Simulation summary

As measured, AlAs (F-43m) has an ionisation energy of 6 eV.
Q: What does LDA give for the (10-10) surface of wurtzite AlAs [P63mc] (13.9 Å film)?
A: The VBM depth below vacuum is 5.51 eV.

Q: What does HSE03 give for a freestanding sheet of monoclinic AgP2Se6V [C2] (2-layer stack) (remark: doubtful: this k-mesh is coarse for a metal)?
A: The VBM depth below vacuum is 5.92 eV.